formula; symmetry; theory; ωp [eV]; Fermi velocity vF (rms) [×10⁵ m/s]; λ × ρ0 [×10⁻¹⁶ Ω m²]; lowest Drude plasma frequency [eV]; plasma frequency along the direction where it is highest [eV]; product of resistivity and electron mean free path along the most favourable axis [×10⁻¹⁶ Ω m²]
tetragonal TiWN2; P4/mmm; r²SCAN; 8.67; 7.35; 4.98; 8.30; 8.86; 4.81